Simulation summary

Formula, Space group, System, Theory, Remark, Surface energy per unit area [J m-2]
marcasite-type OsP2, Pnnm, "(0 1 0)-oriented surface, 8.8 Å slab", PBE, doubtful: it includes the strain energy of another functional's geometry, 1.90